Task: estimate the r²SCAN+rVV10 result for RbBaAs3 (space group C2/m).
Answer: principal EFG component Vzz at the Rb site -2.70 ×10²¹ V/m², Rb quadrupolar asymmetry parameter ηQ 0.64, Rb quadrupolar coupling constant CQ (absolute value) 8.72 MHz, highest NQR transition frequency for Rb 4.65 MHz, principal EFG component Vzz at the Ba site 6.11 ×10²¹ V/m² and Ba quadrupolar asymmetry parameter ηQ 0.40